According to SCAN, Sr4Bi2O [P4/nmm] has a net spin moment of 0.0 μB/atom.
At the r²SCAN+rVV10 level, MgIn2SnN4 [Pmn21] shows a net spin moment of 0.0 μB/atom.
At the DFT (r2SCAN) level, AcTaO4 [P21/c] shows a net spin moment of 0.0 μB/atom.
According to hybrid DFT (HSE06), ScCuSn [P63mc] has a net spin moment of 0.0 μB/atom.
According to DFT (r2SCAN), CuHgBe2AlTe5 [C222] has a net spin moment of 0.0 μB/atom.
According to DFT (r2SCAN), Tl2GeO3 [P21/c] has a net spin moment of 0.0 μB/atom.
At the r²SCAN+rVV10 level, Rh2BiSb [P21/m] shows a net spin moment of 0.0 μB/atom.
At the DFT (r2SCAN) level, SrSnS2 [R-3m] shows a net spin moment of 0.0 μB/atom.
At the DFT (r2SCAN) level, B7AsP6 [R3m] shows a net spin moment of 0.0 μB/atom.
At the DFT (r2SCAN) level, Ho2ScHfRe6Os2 [P3m1] (remark: 4f moments left out) shows a net spin moment of 0.0 μB/atom.
At the DFT (r2SCAN) level, Sc2ZrWOs4 [P4/mmm] shows a net spin moment of 0.0 μB/atom.
At the DFT (r2SCAN) level, SmAg2In [Fm-3m] (remark: 4f moments left out) shows a net spin moment of 0.0 μB/atom.
At the DFT (r2SCAN) level, strontium metasilicate [C2/c] shows a net spin moment of 0.0 μB/atom.
According to DFT (r2SCAN), Ca2YPt2 [R-3] has a net spin moment of 0.0 μB/atom.
At the r²SCAN+rVV10 level, Li4RuH4F [P-1] shows a net spin moment of 0.0 μB/atom.
According to r²SCAN+rVV10, NaCuCdSiSe4 [I-4] has a net spin moment of 0.0 μB/atom.
According to DFT (r2SCAN), Ta3C2 [R-3c] has a net spin moment of 0.0 μB/atom.
According to DFT (r2SCAN), AcPd2 [Cmcm] has a net spin moment of 0.0 μB/atom.
According to HSE06+D3, cupric fluoride [Fmm2] has a net spin moment of 0.0 μB/atom.
At the DFT (r2SCAN) level, BaGd4Si3O13 [P63] (remark: the magnetic order is undecided) shows a net spin moment of 0.0 μB/atom.
According to DFT (r2SCAN), CuAu2TaS4 [P-42m] has a net spin moment of 0.0 μB/atom.
At the DFT (r2SCAN) level, Nb3Cu2Tl2 [P4/nmm] shows a net spin moment of 0.0 μB/atom.
At the DFT (r2SCAN) level, MnCu3P2 [R-3m] shows a net spin moment of 0.0 μB/atom.
At the r²SCAN+rVV10 level, VTe4 [P4/mcc] shows a net spin moment of 0.0 μB/atom.
According to hybrid DFT (HSE06), sulvanite-type copper tantalum sulfide [P-43m] has a net spin moment of 0.0 μB/atom.
At the r²SCAN+rVV10 level, BaRh2Se4 [Pmmn] shows a net spin moment of 0.0 μB/atom.
At the r²SCAN+U level, BaFeO2 [P4/mmm] shows a net spin moment of 0.0 μB/atom.
According to DFT (r2SCAN), Co2NbAl [I4/mmm] has a net spin moment of 0.5 μB/atom. In experiments on Co2NbAl (Fm-3m), the saturation moment per atom is 0.338 μB (at 4.2 or 5 K).
According to DFT (r2SCAN), HgS [Pm-3n] has a net spin moment of 0.0 μB/atom.
According to r²SCAN+U, TiVSbO6 [Pca21] (remark: the magnetic order is undecided) has a net spin moment of 0.0 μB/atom.
According to r²SCAN+rVV10, Ag6Be3SnMoSiTe12 [Cm] (remark: the magnetic order is undecided) has a net spin moment of 0.1 μB/atom.
According to DFT (PBEsol), Ag15ZnSiP15N32 [I-4] has a net spin moment of 0.0 μB/atom.